Simulation summary

| compound | space group | case | experiment | functional | remark | result |
|---|---|---|---|---|---|---|
| hcp magnesium | P6₃/mmc | - | a = 3.2, c = 5.2 Å (hexagonal, 293 K) | RPBE | - | cell parameter a 3.2295 Å; lattice parameter c 5.2454 Å |
| polar orthorhombic (Pca21) Hf₀.₅Zr₀.₅O₂ with Sr on 3.12% of the cation sites and compensating vacancies on 1.56% of the O sites | - | (111) film, ε_xx = ε_yy = -2%, single SQS cell (Zr₁₆Hf₁₅SrO₆₃) | - | GGA-PBEsol | not checked against measurements | a-axis lattice constant 5.207 Å; cell parameter b 5.008 Å; lattice constant c 5.048 Å |
| rutile TiO₂ supercell (8 formula units) with 1 Te substituting for Ti | - | stress-free, space group Cm, the ideal rutile cell's axes a ≤ b | - | r²SCAN+rVV10 | not checked against measurements | a-axis lattice constant 4.637 Å; unit-cell edge length b 4.637 Å; lattice parameter c 3.008 Å; volume per formula unit 32.33 Å3; max(abs(α − 90°), abs(β − 90°), abs(γ − 90°)) 0.7 deg |
| Si-doped polar orthorhombic (Pca2_1) HfO₂ with Si on 6.25% of the cation sites and uncompensated vacancies on 1.56% of the O sites | - | cell and ions relaxed to zero stress, single Hf₃₀Si₂O₆₃ SQS cell | - | DFT-LDA | not checked against measurements | a-axis lattice constant 5.191 Å; cell parameter b 4.945 Å; lattice constant c 4.954 Å |
| rock salt GaN with Ge on 6.25% of the cation sites and compensating vacancies on 2.08% of the cation sites | - | stress-free, one quasi-random Ga44Ge3N48 cell | - | r²SCAN+rVV10 | not checked against measurements | a-axis lattice constant 4.207 Å |
| wurtzite AlN with Be on 18.8% of the cation sites and compensating vacancies on 6.25% of the N sites | - | stress-free, one quasi-random Al39Be9N45 cell | - | DFT-LDA | not checked against measurements | a-axis lattice constant 3.069 Å; lattice constant c 4.875 Å |
| wurtzite GaN with Sc on 16.7% of the cation sites | - | (0001) film at -1% biaxial strain, one quasi-random Ga40Sc8N48 cell | - | GGA-PBEsol | not checked against measurements | a-axis lattice constant 3.206 Å; lattice constant c 5.241 Å |
| delta′-niobium nitride | P6₃/mmc | - | a = 2.967, c = 5.538 Å (B8_1) | r²SCAN | - | cell parameter a 2.970 Å; lattice parameter c 5.580 Å |